Computed values

With r2SCAN, we obtain for an O atom (bonded to 2 In and 2 Ga; 3.82 Å from the defect) at interstitial H (charge -1; as H on metal; nearest metals In at 1.9 Å, In at 2.2 Å, In at 2.5 Å, In at 2.6 Å and Zn at 3.2 Å) in amorphous In-Ga-Zn oxide (In:Ga:Zn = 4:1:1) (remark: such values missed their lab check; a learned potential made the glass; usually not the lowest form at this charge; includes a lasting rearrangement of the glass) a nuclear quadrupole coupling constant C_Q of ¹⁷O of -2.35 MHz and an asymmetry parameter η of the electric field gradient tensor of 0.83. With PBEsol on HSE06 geometries, we obtain for N on O's site next to interstitial Zn in wurtzite ZnO [P63mc] (charge +2, spin 1/2, about C1 symmetry, nucleus: N with 5 Zn at 1.97 to 2.20 Å, part of the defect and with the most spin) an a_iso(¹⁴N) of 12.7 MHz, a ¹⁴N dipolar HFCC A_dip (A∥ = A_iso + 2A_dip) of 18.5 MHz, a ¹⁴N quadrupole coupling constant e²qQ/h of 2.07 MHz and an atomic spin population (Voronoi partitioning) of 0.407 electrons. Calculations on H interstitial near the Si(111) interface with SiO2 (amorphous SiO2 layer, 5.3 Å away from interface 2, bonded to 1 oxygen when the charge is +1 and to 1 silicon when it is -1) with r2SCAN (remark: one site in one model; the same calculation in HSE06 missed its lab check) yield an effective correlation energy U (negative for negative-U behavior), charge state 0 of -0.68 eV. With HSE06 on r²SCAN geometries, we obtain for a Zn atom (bonded to 4 O; 3.72 Å from the defect) at interstitial H (charge -1; as H on metal; nearest metals Ga at 1.6 Å, Zn at 2.1 Å, In at 2.7 Å, Zn at 3.2 Å and Ga at 3.3 Å) in amorphous InGaZnO_x (In/Ga/Zn molar ratio 1/3/6) (remark: such values missed their lab check; a learned potential made the glass; usually not the lowest form at this charge; includes a lasting rearrangement of the glass) a ⁶⁷Zn NMR quadrupolar coupling parameter C_Q of 43.0 MHz. With RPBE, we obtain for migration of the P_Si–V_Si pair in fluorite-type cobalt disilicide [Fm-3m] (path: the lowest for long-range travel) (remark: not checked against measurements) an Em of 1.91 eV, a migration volume ΔVm = ∂Em/∂P of 3.4 Å3, a minimum ∂Em/∂ε_biax over orientations, (001) plane, tensile strain positive of -183 meV/%, a maximum ∂Em/∂ε_biax over orientations, (001) plane, tensile strain positive of 51 meV/%, a smallest signed change in migration barrier per unit tensile strain over all orientations, uniaxial stress along [100] of -56 meV/% and a max. dE_m/dε over orientations (uniaxial stress ∥ [100], tensile ε > 0) of 88 meV/%. Calculations on the gas-phase reaction HfCpCl3 + Si(OSiH3)3 → HfCpCl2 + SiCl(OSiH3)3 (second reactant: a molecular model of an E′ centre, which is a threefold Si with an unpaired electron; surface modeled: silica) with ωB97M-V//ωB97X-D3(BJ) (remark: not checked against measurements; strong spin-orbit coupling is left out) yield a H(products) − H(reactants) at 298 K of -22.1 kJ/mol, a molar Gibbs energy change on reaction at 100 °C and a pressure of 1 bar of -19.8 kJ/mol, a molar Gibbs energy change on reaction at 200 °C and a pressure of 1 bar of -19.0 kJ/mol, a molar Gibbs energy change on reaction at 300 °C and a pressure of 1 bar of -18.1 kJ/mol and a molar Gibbs energy change on reaction at 400 °C and a pressure of 1 bar of -17.2 kJ/mol. Calculations on a single W adatom on a 1-ML pseudomorphic Pd overlayer on Ru(0001) with r²SCAN+rVV10 (remark: not checked against measurements; functionals disagree on its spin; the added element's arrangement is assumed) yield a hopping diffusion barrier E_hop along the lowest-barrier direction of 0.158 eV and an exchange diffusion barrier with a surface atom of 0.651 eV. Calculations on an In atom (neighbours O at 2.07, 2.07, 2.09 and 2.17 Å; nearest metal Zn at 3.00 Å; 1.93 Å from the defect) at an O vacancy (charge +1; the missing O was bonded to 4 In; nearest metals In at 1.9 Å, In at 2.1 Å, In at 2.1 Å, In at 2.5 Å and Zn at 3.2 Å) in amorphous InGaZnO_x (In/Ga/Zn molar ratio 5/1/3) with HSE06 on r²SCAN geometries (remark: not checked against measurements; a learned potential made the glass; the structure isn't a minimum in HSE06; it may ionize in a larger cell; this method's Ga and In couplings were 30 to 70% too small in two measured radicals; the isotropic part lacks core polarization; this form is never the stable one in HSE06) yield a ¹¹⁵In Fermi contact hyperfine coupling of 863 MHz, a ¹¹⁵In HFCC (smallest-magnitude principal component) of 829 MHz, a second-strongest principal hyperfine coupling to the indium-115 nucleus of 830 MHz and a largest-magnitude principal value of the ¹¹⁵In hyperfine tensor of 929 MHz. Calculations on an In atom (bonded to 6 O at 2.01 to 2.41 Å) in amorphous InGaZnO_x (In/Ga/Zn molar ratio 1/1/2) (melt-quench model no. 5, without defects) with LAK on r²SCAN geometries (remark: such values missed their lab check, which had only other elements; a learned potential made the glass; the sign means little, as η is near 1) yield a ¹¹⁵In quadrupole coupling C_Q (eQV_zz/h) of 280 MHz. With a collision-limit estimate on ωB97M-V//PBE0-D3(BJ), we obtain for the gas-phase reaction ZrF3(OH) → ZrF3 + OH (remark: not checked against measurements) a log10 of an upper bound on the high-pressure rate constant in s⁻¹ at 200 °C of -42.0, a log10 of an upper bound on the high-pressure rate constant in s⁻¹ at 300 °C of -31.7 and a log10 of an upper bound on the high-pressure rate constant in s⁻¹ at 400 °C of -24.5. With DD-PBE0 + transition-state theory with r²SCAN prefactors, we obtain for low-density amorphous InGaZnO4 (5.24 g/cm³) with an O vacancy (simulation cell of 168 atoms, sample ID 3) (remark: a learned potential made the glass; not checked against measurements; corrected for the glass's own relaxation) a log10 of the defect diffusion coefficient in cm²/s at 100 °C, with the Fermi level at the CBM and trapping at charge 0 of -33.6, a log10 of the defect diffusion coefficient in cm²/s at 200 °C, with the Fermi level at the CBM and trapping at charge 0 of -26.2, a log10 of the defect diffusion coefficient in cm²/s at 300 °C, with the Fermi level at the CBM and trapping at charge 0 of -21.4 and a log10 of the defect diffusion coefficient in cm²/s at 400 °C, with the Fermi level at the CBM and trapping at charge 0 of -18.0. With HSE06 (relaxed in HSE06), we obtain for a-In-Ga-O (In:Ga = 1:1) containing an H_i defect (simulation cell of 180 atoms, sample ID 4, Fermi level at the conduction band bottom, energies vs. ½H2) (remark: a learned potential made the glass; not checked against measurements; includes a lasting rearrangement of the glass) a ΔEf of OH adjacent to two trapped electrons at its lowest-energy site (q = -1) of -0.65 eV. Calculations on Si-Ge bond breaking by OH⁻(aq) in SiGe modeled as a SiHF2-GeH3 cluster (3 additional explicit water molecules, 1 M etchant, associative mechanism) with ωB97M-V/SMD//B3LYP-D4 (remark: this method missed its lab check; no saddle was found, so a constrained structure stands in for it) yield a ΔG at 25 °C from the separated reactants to the first transition state (Si–O bond formation with hydrogen transfer) of 37.4 kJ/mol. With PBEsol, we obtain for a rutile cell of 16 TiO2 formula units with 2 Ti replaced with Al and 1 O atom removed ((001) epilayer, +1% biaxial strain, most stable atomic arrangement identified, sp. gr. Cm, ideal rutile crystal axes chosen so that a ≤ b) (remark: not checked against measurements; the rutile cell can't hold a distortion that may lower it; functionals disagree on whether it's polar; the cell is polar, so this may be a frozen ferroelectric's response; undoped rutile TiO2 comes out much too soft; includes local shifts around the defects) an ionic polarisation (point-charge model, formal valences) of 11.8 μC/cm². With LAK on r²SCAN geometries, we obtain for a Ga atom (bonded to 4 O; 3.64 Å from the defect) at interstitial H (charge +1; as a hydroxyl; nearest metals Zn at 2.5 Å, Zn at 2.5 Å, Zn at 2.5 Å, Zn at 2.9 Å and Ga at 2.9 Å) in amorphous Ga-Zn-O with Ga:Zn = 1:2 (remark: such values missed their lab check; a learned potential made the glass) a C_Q (e²qQ/h) of ⁷¹Ga of 16.7 MHz. With RPBE + harmonic transition-state theory on rescaled rev-vdW-DF2 geometries and vibrations, we obtain for outward diffusion of H at the Cu(111) surface (2.0 H atoms/nm², from its most stable site up to 2.15 Å deep to that on the surface, no tunneling) a log10 k (k in s⁻¹) at 200 °C of 12.2, a log10 k (k in s⁻¹) at 300 °C of 12.4 and a log10 k (k in s⁻¹) at 400 °C of 12.4. With rev-vdW-DF2//r²SCAN+rVV10, we obtain for the reaction APTES → C9H22NO3Si* + H* (by N-H scission, opening one of the surface's Si-O bonds; APTES = (3-aminopropyl)triethoxysilane) on methylated amorphous SiO2 with 2.8 Si-CH3/nm² and 1.4 OH/nm² (model of SiOCH) (1.45 nm² supercell) (remark: not checked against measurements; one patch of a glass that a learned potential made; the slab may have a lower form) a reaction energy from the separated reactants to the adsorbed products of -0.65 eV. Calculations on the Ni-Sc-Al compound Ni2ScAl [Fm-3m] with PBEsol (remark: not checked against measurements) yield a product of bulk resistivity and electron mean free path, ρ₀λ, for constant mean free path of 8.87 ×10⁻¹⁶ Ω m². Calculations on MnP-type rhodium monogermanide (r2SCAN-relaxed structure, b < a < c) with r²SCAN + SOC + Boltzmann transport with a constant mean free path (remark: not checked against measurements) yield an orbital MR (B ⊥ I, Bλ = 100 T nm, three-axis average) of 1.8 %, an orbital MR (B ⊥ I, Bλ = 1000 T nm, three-axis average) of 50 %, a longitudinal orbital MR (three-axis average, field × mean free path = 100 T nm) of 0.77 % and a longitudinal orbital MR (three-axis average, field × mean free path = 1000 T nm) of 25 %. Calculations on polar orthorhombic (Pca21) HfO2 with Ba on 3.12% of the cation sites and compensating vacancies on 1.56% of the O sites ((001) film at -1% biaxial strain, one quasi-random Hf31BaO63 cell, lowest unconstrained path found for polarization reversal in 32 formula units) with r²SCAN+rVV10 yield a cell volume per cation at the saddle point of 33.02 Å3 and a calculated band-gap energy (at the transition state) of 4.53 eV. With ωB97M-V//ωB97X-D3(BJ), we obtain for the gas-phase dissociative ionization e⁻ + SiF2(NEt2) → SiF(NEt2)⁺ + F + 2 e⁻ (remark: not checked against measurements) a reaction threshold energy from thermochemistry at 0 K of 12.84 eV. With scalar-relativistic r²SCAN, we obtain for an isolated Hf⁰–Pb⁰ atom pair (spin treatment: unrestricted, state: lowest found) a net number of unpaired spins at a separation of 0.45 Å of 0.00, a net number of unpaired spins at a separation of 0.5 Å of 2, a net number of unpaired spins at a separation of 0.6 Å of 2, a net number of unpaired spins at a separation of 0.7 Å of 2, a net number of unpaired spins at a separation of 0.8 Å of 2 and a net number of unpaired spins at a separation of 0.9 Å of 2. With transition-state theory on RPBE//r²SCAN+rVV10, we obtain for the etch step HF(g) → F (on 1 Ag) + H (on 3 Ag) (HF breaking its H-F bond) on clean Ag(111) (1.15 nm² surface cell) (remark: not checked against measurements) a log10 of the pseudo-first-order rate constant in s⁻¹ per free site, from the gas at 1 Torr and 25 °C of -19.1, a log10 of the pseudo-first-order rate constant in s⁻¹ per free site, from the gas at 1 Torr and 250 °C of -9.4 and a log10 of the pseudo-first-order rate constant in s⁻¹ per free site, from the gas at 1 Torr and 600 °C of -4.0. Calculations on a slab model of the orthorhombic Pca21 HfO2 (001) surface (free-standing, 6 cation layers) (polar axis: c, cell area: 26 Å², H2O uptake: 1 per face per cell, face labels: as-cut polarization) with r²SCAN+rVV10 (remark: not checked against measurements; the film left that phase as it relaxed, and what it became depends on the search) yield a surface excess energy per unit area relative to the parent crystal and gaseous H2O at 0 K, averaged over both sides of 0.975 J/m2 and an E_rel w.r.t. monoclinic P21/c bulk and H2O(g) at 0 K of 310.6 meV per cation.